We ran rev-vdW-DF2 on a two-dimensional structure of Fe2AsI in P4mm (1 layer) and found that its density of electronic states g(E) within roughly 0.2 eV on either side of the Fermi level is 0.687 states/eV per atom, its spin polarization around the Fermi energy is 17.86 % and its largest local magnetic moment (spin contribution) is 2.329 μB. We ran r2SCAN on the (0001) surface of CoNi2 in P-3m1 (6.0 Å film) and found that its net spin moment is 1.09 μB per atom. When Sn2CaBaO6 in Fm-3m is calculated with rigid-ion Morse (force field), the modulus of rigidity (Hill average) is 93.44 GPa, the VRH-averaged elastic modulus E is 233.6 GPa, the highest Gamma-point phonon wavenumber of the calculated cell is 874.1 cm⁻¹, the Voigt-Reuss-Hill Poisson ratio ν_VRH is 0.250, the polycrystalline P-wave velocity is 6.687 km/s and the transverse acoustic velocity vT in polycrystalline form is 3.860 km/s. When MoHfN2 in P-6m2 is calculated with PBE (remark: doubtful: it includes the strain energy of another functional's geometry), the E_f is -0.93 eV per atom.